DFT results

crystal, case, method, remark, result
"ZrO2 with the monoclinic P21/c structure, Sr acceptors on 3.12% of the cation sublattice, O-site vacancies (1.56%) providing charge compensation", "in-plane lattice fixed to the polar phase's (001) plane at 0% biaxial strain, most stable orientation of this phase, one Zr31SrO63 special quasirandom structure", DFT (LDA), not checked against measurements, "mean static k value at fixed strain 19.4; static ε^S33 in the film frame, long axis along the normal and twofold axis in the plane 16.2; ε∞ (mean) 5.26; lowest principal static dielectric constant at constant strain 16.0; ε2^S (static, ε1^S ≤ ε2^S ≤ ε3^S, principal values) 20.7; largest principal static relative permittivity ε^S 21.6"
reaction SeS2(g) + e⁻ → SeS⁻(g) + S(g), -, ωB97M-V//ωB97X-D3(BJ), not checked against measurements; spin-contaminated, thermochemical threshold Eth(0 K) 0.44 eV